Computed values

We ran PBEsol on Cu in place of Si at the coincident-lattice interface between the Si-terminated (111) face of NiSi₂ and the N-terminated (111) face of TiN (1 solute per 0.88 nm², 7:12 surface unit cell match, twist angle 10.9°, TiN strain -2.8% and -2.8%) (remark: the same calculation in r2SCAN missed its lab check; an idealized interface, with no sites tried inside the TiN; the conductor would break within itself first; the fracture surfaces are metastable) and found that its Rice-Wang change in work of separation per solute atom, solute on the NiSi₂ fracture surface (negative if embrittling) is -0.56 eV.

We ran r2SCAN on Sn substituting for Si at the coincidence interface of Si-terminated CoSi2(111) with β-Si3N4(0001) (one solute atom per 0.49 nm², matched at 4:1 surface cells, rotated by 0°, Si3N4 strained by -1.2% and -1.2%) (remark: this method missed its lab check; an idealized interface, with no sites tried inside the Si3N4; depends on the coverage, as the cell is narrow; the fracture surfaces are metastable) and found that its Rice-Wang change in work of separation per solute atom, solute on the CoSi₂ fracture surface (negative if embrittling) is -1.69 eV and its change in Griffith work of interfacial separation due to the solute, per unit area, solute on the CoSi₂ free surface after cleavage is -0.55 J/m².

We ran r2SCAN on Al-site Mo at the [11̄0] symmetric tilt Σ3 (112) grain boundary in CsCl-type IrAl (area per solute atom of 0.88 nm²) (remark: not checked against measurements) and found that its Rice-Wang change in work of separation per solute atom, solute at its most stable site on either fracture surface (negative if embrittling) is -1.05 eV, its ΔW_sep per unit area with the solute on its preferred fracture surface, at the most stable site is -0.19 J/m² and its E_seg^FS (substitutional in bulk IrAl → lowest-energy site on either fracture surface, negative = bound) is -1.94 eV.

We ran RPBE on the Si_Ta substitutional defect at the (101̄2) twin boundary in WC-type TaN (area per solute atom of 0.69 nm²) (remark: not checked against measurements) and found that its Rice-Wang change in work of separation per solute atom, solute at its most stable site on either fracture surface (negative if embrittling) is -2.18 eV.

When Ga segregant at the Ta-terminated Cu(111)/WC-type TaN(0001) coincidence interface (1 solute per 0.66 nm², 4:3 surface unit cell match, twist angle 30°, TaN strain -0.6% and -0.6%) is calculated with PBEsol (remark: the same calculation in r2SCAN missed its lab check; an idealized interface, with no sites tried inside the TaN; the conductor would break within itself first), the Rice-Wang change in work of separation per solute atom, solute on the TaN fracture surface (negative if embrittling) is 0.16 eV.

When B-doped Σ13 (320)[001] symmetric tilt grain boundary in fcc Cu (area per solute atom of 0.69 nm²) is calculated with RPBE (remark: only its sign in r2SCAN was checked against measurements), the Rice-Wang change in work of separation per solute atom, solute at its most stable site on either fracture surface (negative if embrittling) is 0.53 eV.

When Bi segregant at the Al-terminated Mo(110)/α-Al₂O₃(0001) coincidence interface (1 solute per 0.77 nm², 11:4 surface unit cell match, twist angle 7.1°, Al₂O₃ strain 2.4% and -3.9%) is calculated with PBEsol (remark: the same calculation in r2SCAN missed its lab check; an idealized interface, with no sites tried inside the Al2O3; the cell's two interfaces act on each other across the thin layer), the Rice-Wang strengthening energy per solute atom (positive = strengthening, negative = embrittling), solute remaining on the Mo surface is -3.11 eV.

When Pd at the Σ7 (0001) twist boundary in hexagonal close-packed Ru (area per solute atom of 1.33 nm²) is calculated with RPBE (remark: only its sign in r2SCAN was checked against measurements), the Rice-Wang change in work of separation per solute atom, solute at its most stable site on either fracture surface (negative if embrittling) is -0.44 eV.

When Cl_Si at the coincidence-site interface between C54 TiSi₂(001) and bcc-Ta(110) (1.18 nm²/solute atom, surface cells 6:15, twist θ = 10.7°, ε(Ta) = 1.6% and 0.2%, a < b < c) is calculated with PBEsol (remark: the same calculation in r2SCAN missed its lab check; an idealized interface, with no sites tried inside the Ta; the conductor would break within itself first), the Rice-Wang strengthening energy per solute atom (positive = strengthening, negative = embrittling), solute remaining on the Ta surface is -2.94 eV.

When Al-site Mo at the [11̄0] symmetric tilt Σ3 (111) grain boundary in CsCl-type RhAl (area per solute atom of 0.61 nm²) is calculated with r2SCAN (remark: not checked against measurements; the fracture surfaces are metastable), the Rice-Wang change in work of separation per solute atom, solute at its most stable site on either fracture surface (negative if embrittling) is -1.44 eV, the ΔW_sep per unit area with the solute on its preferred fracture surface, at the most stable site is -0.38 J/m² and the E_seg^FS (substitutional in bulk RhAl → lowest-energy site on either fracture surface, negative = bound) is -1.70 eV.

We ran r2SCAN on Br solute atom in the [001]-tilt Σ5 (210) symmetric grain boundary of bcc Mo (area per solute atom of 0.89 nm²) (remark: only its sign was checked against measurements) and found that its Rice-Wang embrittlement energy per solute atom, signed negative for embrittlers and positive for cohesion enhancers, solute not redistributed after cleavage is -4.18 eV and its work of separation with solute minus that without, per area (solute not moved to another surface site after cleavage) is -0.75 J/m².

When Ru substituting for Co at the Σ9 (221)[11̄0] symmetric tilt grain boundary in fluorite CoSi₂ (area per solute atom of 1.27 nm²) is calculated with RPBE (remark: not checked against measurements; the fracture surfaces are metastable), the Rice-Wang embrittlement energy per solute atom, signed negative for embrittlers and positive for cohesion enhancers, solute not redistributed after cleavage is 0.17 eV.